DFT results

With SG4, we obtain for PtCu4Ga [P-3m1] a DOS near E_F (about ±0.2 eV) of 0.340 states/eV per atom.
Calculations on the (111) surface of NpH2 [Fm-3m] (8.9 Å film) with r²SCAN (remark: not the ground state) yield a DOS near E_F (about ±0.2 eV) of 0.623 states/eV per atom, a spin polarisation near the Fermi level of 73.15 % and a maximum atom-resolved spin moment of 3.215 μ_B.
With optPBE-vdW, we obtain for RhPtGe2 (010) [Pmn21] (film 5.5 angstroms in thickness) a DOS near E_F (about ±0.2 eV) of 0.648 states/eV per atom.
With HSE, we obtain for the (110) surface of Ti5Ru4Cu [P4/m] (14.4 Å film) a DOS near E_F (about ±0.2 eV) of 0.459 states/eV per atom.
Calculations on Pt2Ag5 [C2/m] with r2SCAN+rVV10 yield a DOS near E_F (about ±0.2 eV) of 0.299 states/eV per atom.
Calculations on TiFe2Rh [F-43m] with WC yield a DOS near E_F (about ±0.2 eV) of 0.478 states/eV per atom, an average electron speed at the Fermi level of 2.753 10⁵ m/s, a spin polarisation near the Fermi level of -44.79 % and a maximum atom-resolved spin moment of 2.878 μ_B.
With GGA-PBEsol, we obtain for Nb2Sn3 (001) [Cmce] (film 14.2 angstroms in thickness) a DOS near E_F (about ±0.2 eV) of 0.650 states/eV per atom.
With r²SCAN, we obtain for Cu2HfP2 (11-20) [P-3m1] (film 9.4 angstroms in thickness) a DOS near E_F (about ±0.2 eV) of 0.152 states/eV per atom.